Simulation summary

Q: What does ωB97M-V/SMD//B3LYP-D4 give for the aqueous reaction of HF with Ti(OH)₃-NHTi(OH)₃ (a model cluster for the oxidised surface of titanium nitride) that breaks the Ti–N bond (plus 3 explicit H2O, etchant conc. 1 M, route beginning with attachment of the incoming group to the metal) (remark: this method missed its lab check; no saddle was found, so a constrained structure stands in for it; includes the metal's uptake of water; the metal may hold too few waters; forms with a further bridge, which can be much lower, were left out)?
A: The TS2 electronic energy (Ti-N bond breaks, vs. free reactants) is -112.3 kJ mol⁻¹.

Task: estimate the ωB97M-V/SMD//B3LYP-D4 result for the aqueous cleavage of the Ge-Ge bond of Ge(OH)-Ge at a corner of a ten-atom cage cut from germanium and capped with H, as on a (111) face (a cluster model of germanium) by HF2⁻ (3 further explicit waters, etchant at 1 mol/L, associative path) (remark: this method missed its lab check; no saddle was found, so a constrained structure stands in for it).
Answer: ZPE-uncorrected electronic energy of TS2 relative to separated reactants, Ge-Ge breaking plus H transfer 53.5 kJ mol⁻¹